First-principles data

trigonal ordered LiBa<sub>0.5</sub>Ca<sub>0.5</sub>Sb (space group P-3m1) / DFT-HSE06 / atomic volume: 27.9 Å³ per atom
hexagonal ThTlInF<sub>6</sub> (space group P-6), ε<sub>biax</sub> = +3% in the (0001) plane / DFT-HSE06 / computed smallest direct gap: 3.507 eV / energy difference ΔE with respect to the unstrained lattice: 8.203 meV atom⁻¹ / mean in-plane stress σ<sub>∥</sub> (positive = tensile): 2.301 GPa